DFT results

Q: What does PBEsol give for Tl$_{2}$MgCaBr$_{6}$ in R-3, rhombohedral?
A: The E$_{f}$ is -1.49 eV atom⁻¹.

Task: estimate the MACE-MPA-0 (machine-learned potential) result for LiYAuGa in F-43m (remark: without LO-TO splitting).
Answer: top zone-centre optical mode 325 cm-1

Task: estimate the PBEsol result for Al$_{4}$CuIr$_{5}$ in P4/mmm, tetragonal.
Answer: lowest zone-center optical phonon frequency (negative if imaginary) 63.79 cm-1, basal-plane ρ$_{e}$-ph at 300 K 5.807 μΩ cm, c-axis electron-phonon resistivity at 300 K 14.69 μΩ cm, electron-phonon coupling parameter 0.210 and conduction-electron mean free path at 300 K 35.09 nm

Q: What does PBEsol give for ScLaRu2Sn2 in P4mm?
A: The atomic volume is 22.7 A^3/atom.

Task: estimate the AM05 result for Mo$_{2}$W in Cmcm, orthorhombic.
Answer: DOS within ~0.2 eV of E$_{F}$ 0.577 states/eV per atom

Q: What does SevenNet-l3i5 (machine-learned potential) give for AlCuPd$_{2}$ in P4/mmm, tetragonal?
A: The atomic volume is 14.0 A^3/atom.

Q: What does r2SCAN give for PdNiPt$_{8}$ in P4/m, tetragonal (+1.6% (001) biaxial strain)?
A: The atomic volume is 15.0 A^3/atom.

Q: What does r2SCAN give for Zn$_{5}$CdS$_{4}$Se$_{2}$ in P3m1, trigonal?
A: The lowest zone-center optical phonon frequency (negative if imaginary) is 31.41 cm-1, the direction-averaged optical dielectric constant is 5.765 and the long-wavelength index of refraction (isotropic average) is 2.401.

Task: estimate the r2SCAN result for Cs$_{6}$OTe$_{2}$ in P-3m1, trigonal.
Answer: E$_{f}$ -1.24 eV atom⁻¹

Q: What does evGW0@PBEsol give for Sr$_{2}$BaO$_{3}$ in Cmcm, orthorhombic?
A: The calculated bandgap energy is 4.34 eV.

Task: estimate the PBEsol result for Na$_{2}$CsP in R3m, rhombohedral.
Answer: G$_{VRH}$ 7.25 GPa, E$_{VRH}$ 18.62 GPa, elastic constant C$_{11}$ 40.11 GPa, elastic constant C$_{12}$ 11.07 GPa, elastic constant C$_{13}$ 2.59 GPa and elastic constant C$_{33}$ 23.71 GPa

Task: estimate the r2SCAN result for chalcopyrite-type CuPN$_{2}$ (remark: doubtful: two programs disagree under PBEsol).
Answer: E$_{f}$ -0.27 eV atom⁻¹

Task: estimate the PBEsol result for La4Ga3Si5 in Cm (on the lattice of Sc4Ga3Si5).
Answer: lowest zone-center optical phonon frequency (negative if imaginary) 16.57 cm-1

Task: estimate the r²SCAN+D3(BJ) result for Ga$_{2}$Ca$_{2}$S$_{5}$ in P-3m1, trigonal.
Answer: E$_{f}$ -1.57 eV atom⁻¹

Task: estimate the PBEsol result for Hf$_{5}$Sc in P-62m, hexagonal.
Answer: E$_{f}$ -0.02 eV atom⁻¹

Q: What does vdW-DF3-opt2 give for Pb4SeTe3 in Pmmm?
A: The calculated bandgap energy is 0.33 eV.